SrTiB<sub>2</sub>O<sub>6</sub> (R-3, no. 148) by r2SCAN meta-GGA -> magnetic moment 0.00 Bohr magnetons per atom
CF<sub>4</sub> (perfluoromethane) (C2/c, no. 15), (11-2) surface by r2SCAN+rVV10 -> γ<sub>surf</sub> 0.10 J/m^2